1. K2NaBi (P63/mmc), -2% biaxial strain in the (0001) plane: HSE06 lowest zone-centre optic mode frequency (negative when imaginary) 32.86 cm^-1
2. Ni2IrGe4 (R-3m, #166): MACE-MPA-0 (machine-learned potential) lowest zone-centre optic mode frequency (negative when imaginary) 69.25 cm^-1
3. SrCO3 (R3m, #160): r²SCAN lowest zone-centre optic mode frequency (negative when imaginary) 138.7 cm^-1
4. Na2Ge2O5 (C2/m, #12): r²SCAN lowest zone-centre optic mode frequency (negative when imaginary) -122.6 cm^-1, average ε_∞ 2.958, static refractive index n(0) averaged over directions 1.720
5. AgBr (P4_2/mnm, #136): BLYP lowest zone-centre optic mode frequency (negative when imaginary) 12.20 cm^-1
6. Ca4AsSbO (I4mm), +0.8% biaxial strain in the (100) plane: LDA lowest zone-centre optic mode frequency (negative when imaginary) 89.04 cm^-1
7. YLa3Sb4 (Cmmm, #65): HSE06 lowest zone-centre optic mode frequency (negative when imaginary) 60.54 cm^-1
8. W3Nb (P4/mmm, #123): LDA lowest zone-centre optic mode frequency (negative when imaginary) 150.2 cm^-1
9. Hg2Mn2MgTe5 (Imm2, #44), fixed MgCd2Hg2Te5 cell: PBEsol lowest zone-centre optic mode frequency (negative when imaginary) 22.02 cm^-1
10. trigonal BaSi2, (10-10)-plane biaxial strain: +1.5%, cell clamped out of plane: r²SCAN lowest zone-centre optic mode frequency (negative when imaginary) 129.8 cm^-1
11. AgGa2Ge (P4/mmm): PBEsol lowest zone-centre optic mode frequency (negative when imaginary) 27.06 cm^-1
12. Hf2TiS2Se4 (C2, #5): rVV10 lowest zone-centre optic mode frequency (negative when imaginary) 52.05 cm^-1
13. PtPdSr2Ge6 (Amm2, #38): PET-OMAD-S (machine-learned potential) lowest zone-centre optic mode frequency (negative when imaginary) 46.30 cm^-1
14. CaBa2O3 (C2/c, #15): r²SCAN lowest zone-centre optic mode frequency (negative when imaginary) 46.94 cm^-1, average ε_∞ 3.707, static refractive index n(0) averaged over directions 1.925
15. GaAuLaBa (F-43m, #216): PET-OMat-S (machine-learned potential) lowest zone-centre optic mode frequency (negative when imaginary) 47.62 cm^-1
16. GaNi2Ta (Fm-3m, #225): PBEsol lowest zone-centre optic mode frequency (negative when imaginary) 139.0 cm^-1